{"compound": "substitutional Ni at the Ti site 2.8 Å below the Si/Ti-terminated C54-TiSi2(131) surface", "system": "axis convention a < b < c", "method": "rev-vdW-DF2", "remark": "this method missed its lab check on pure metals", "substitution energy (Ni taken from ferromagnetic solid Ni, Ti returned to solid Ti) [eV]": 1.91, "segregation energy (from the like site 4.6 Å deep, negative if this site is favored) [eV]": 0.15}